formula, case, functional, remark, distance of the molecule's bromine atom from the attacked silicon atom [angstrom]
organosilicate glass (SiCOH) with one methyl group to each Si (modelled as Si22C22O33H66), "reaction Si-CH3 + HBr → Si-Br + CH4 of one molecule with one Si-CH3 bond, at one 1.85 Å bond picked for a low product, with the attacked Si bonded to 2 O and 2 C, and the leaving C to 3 H and 1 Si at angles of 111°, 111° and 112° to the bond, in the product", r2SCAN+rVV10, the glass is a bond-switching model, 2.24